Simulation summary

Crystal, System, Method, Remark, Result
Ti in the Σ5 (001) twist grain boundary of FCC Cu, "substituting for Cu 2.8 Å from the boundary plane, one solute atom per 0.64 nm²", DFT-r2SCAN, this method missed its lab check, segregation energy relative to a substitutional site in bulk Cu (negative = favorable segregation) -0.10 eV
Nb at the coincidence heterointerface of Cu(111) on Si-terminated 3C-SiC(111), "one solute atom per 0.72 nm², matched at 13:9 surface cells, rotated by 13.9°, SiC strained by -1.4% and -1.4%", DFT-PBEsol, "not checked against measurements; an idealized interface, with no sites tried inside the SiC", "minimum segregation energy over all sites, relative to a substitutional site in bulk Cu (negative if bound) -1.18 eV"
V at the coincidence interface of Cu(111) with Ta-terminated WC-type TaN(0001), "most stable interstitial site that displaces no host atom, one solute atom per 0.66 nm², matched at 4:3 surface cells, rotated by 30°, TaN strained by -0.6% and -0.6%", DFT-r2SCAN, "not checked against measurements; an idealized interface, with no sites tried inside the TaN", segregation energy relative to a substitutional site in bulk Cu (negative = favorable segregation) 0.83 eV
F at the Cu(111)/α-Al2O3(0001) coincidence interface with Al-terminated α-Al2O3, "one solute atom per 0.72 nm², matched at 13:4 surface cells, rotated by 13.9°, Al2O3 strained by -4.2% and -4.2%", DFT-r2SCAN, "not checked against measurements; an idealized interface, with no sites tried inside the Al2O3; the cell's two interfaces act on each other across the thin layer", "minimum segregation energy over all sites, relative to a substitutional site in bulk Cu (negative if bound) -2.46 eV"
As at the Cu(111)/β-Si3N4(0001) coincidence interface, "substituting on the most open Cu site, one solute atom per 0.50 nm², matched at 9:1 surface cells, rotated by 0°, Si3N4 strained by -0.3% and -0.3%", DFT-r2SCAN, "not checked against measurements; an idealized interface, with no sites tried inside the Si3N4", segregation energy relative to a substitutional site in bulk Cu (negative = favorable segregation) -0.56 eV